Simulation summary

Within DD-RSH-CAM, substitutional Na on the Mg site in MgZn3Se4 in #215 (an ordered alloy) is found to have a shortest Na–Se separation, defect charge +1 of 2.70 Å, a Na displacement from the ideal lattice site, charge state +1 of 0.57 Å, a shortest Na–Se separation, defect charge 0 of 2.66 Å and a Na displacement from the ideal lattice site, charge state 0 of 0.20 Å.